Calculated properties

reaction Ru(Me-amd)2(CO)2* → Ru(Me-amd)2(CO)* + CO* on Ru(0001) precovered with 7.5 O per nm², 1.59 nm² cell, Me-amd: N,N'-dimethylacetamidinate
functional: optB88-vdW//rev-vdW-DF2
remark: the same calculation in rev-vdW-DF2 missed its lab check on clean surfaces' barriers; the barrier may be far too high, as the path may not begin at the reactant's lowest pose; the clean surface was searched harder than the layer
energy of the transition state less that on the clean surface, both relative to the gas: 1.68 eV

reaction Ti(N(CH3)2)2Cl2* → Ti(N(CH3)2)2Cl* + Cl* on Si-terminated C54-TiSi2(111) precovered with 7.3 CH3 per nm², 1.36 nm² cell
functional: rev-vdW-DF2
remark: this method missed its lab check on clean surfaces' barriers; the layer has a lower arrangement that the search missed; the surface itself rearranges; counts from the reactant's rearranged layer; the top may be too high, as its layer is in a higher form than the reactant's; may include a further rebuilding of the surface; it binds differently on the clean surface
energy of the transition state less that on the clean surface, both relative to the gas: 2.02 eV